compound	symmetry	system	theory	result
Ca2ScC3	Immm	on the lattice of Ca2ScO3	HSE12	D(E) averaged from about 0.2 eV below to about 0.2 eV above E$_{F}$ 0.324 states/eV per atom
C2 Ta1	#191	-	MS1	D(E) averaged from about 0.2 eV below to about 0.2 eV above E$_{F}$ 0.426 states/eV per atom; mean Fermi speed 7.974 10⁵ m/s